formula  case  theory  remark  result
one Cl atom replacing one O atom in amorphous In-Ga-Zn oxide (In:Ga:Zn atomic ratio 2:1:2)  E_F at the conduction band edge, referenced to half the total energies of Cl2 and O2  HISS  a learned potential made the glass; not checked against measurements  standard deviation over sites of the formation energy (charge +1) 0.38 eV
an O vacancy in amorphous Sn-Zn oxide (Sn:Zn = 1:2)  Fermi level at the conduction band minimum, against ½O2  HSE06 hybrid DFT  a learned potential made the glass; not checked against measurements; some of its traps are shallow in r2SCAN, and may ionise in a larger cell  standard deviation over sites of the formation energy (charge 0) 0.34 eV
one H substituting for O in amorphous In-Si-Zn oxide (In:Si:Zn = 3:1:2)  E_F at the conduction band edge, referenced to half the total energies of O2 and H2  DD-PBE0  a learned potential made the glass; not checked against measurements  standard deviation over sites of the formation energy (charge +1) 0.33 eV
O interstitial in amorphous Ga-Zn-O (Ga:Zn = 2:1)  electron chemical potential at the CBM, ½O2 as the reservoir  HSE06 (relaxed in HSE06)  a learned potential made the glass; not checked against measurements, and a related check on crystals missed  standard deviation over sites of the formation energy (charge 0) 0.17 eV; standard deviation over sites of the formation energy (charge -1) 0.31 eV; standard deviation over sites of the formation energy (charge -2) 0.42 eV
interstitial H in amorphous Sn-Zn oxide (Sn:Zn = 2:1)  Fermi level at the conduction band minimum, against ½H2  HSE06 hybrid DFT  a learned potential made the glass; not checked against measurements  standard deviation over sites of the formation energy (charge +1) 0.17 eV; standard deviation over sites of the formation energy (charge -1, counting only the hydride at -1) 0.30 eV
an O vacancy holding one H in amorphous In-Sn oxide (In:Sn = 1:1)  Fermi level at the conduction band minimum, against ½O2 and ½H2  r2SCAN meta-GGA  a learned potential made the glass; not checked against measurements; some of its traps are shallow in r2SCAN, and may ionise in a larger cell; at some sites another trap is over 1 eV lower  standard deviation over sites of the formation energy (charge -1) 0.82 eV
an O vacancy in amorphous Sn-Zn oxide (Sn:Zn = 1:1)  Fermi level at the conduction band minimum, against ½O2  DD-PBE0  a learned potential made the glass; not checked against measurements; some of its traps are shallow in r2SCAN, and may ionise in a larger cell  standard deviation over sites of the formation energy (charge 0) 0.51 eV
V_O+H complex in a-InGeO with In:Ge = 5:1  E_F at the conduction band edge, referenced to half the total energies of O2 and H2  HSE06 (relaxed in HSE06)  a learned potential made the glass; not checked against measurements  standard deviation over sites of the formation energy (charge +1) 0.23 eV
one Cl atom replacing one O atom in amorphous In-Ga-Zn oxide (In:Ga:Zn atomic ratio 5:1:6)  E_F at the conduction band edge, referenced to half the total energies of Cl2 and O2  DD-PBE0  a learned potential made the glass; not checked against measurements; the sites that gave a value needn't be typical; some sites trap no further electrons; some of its traps are shallow in r2SCAN, and may ionise in a larger cell  standard deviation over sites of the formation energy (charge -1) 0.42 eV
V_O+H complex in a-InSnO with In:Sn = 5:1  E_F at the conduction band edge, referenced to half the total energies of O2 and H2  HISS  a learned potential made the glass; not checked against measurements; some of its traps are shallow in r2SCAN, and may ionise in a larger cell; at some sites another trap is over 1 eV lower  standard deviation over sites of the formation energy (charge -1) 0.88 eV
V_O defect in amorphous In-Al-Zn oxide, In/Al/Zn = 3/1/2  electron chemical potential at the CBM, ½O2 as the reservoir  HISS  a learned potential made the glass; not checked against measurements  standard deviation over sites of the formation energy (charge +2) 0.73 eV
one F atom replacing one O atom in amorphous In-Ga-Zn oxide (In:Ga:Zn atomic ratio 5:1:3)  E_F at the conduction band edge, referenced to half the total energies of F2 and O2  r2SCAN meta-GGA  a learned potential made the glass; not checked against measurements; some sites trap no further electrons  standard deviation over sites of the formation energy (charge +1) 0.39 eV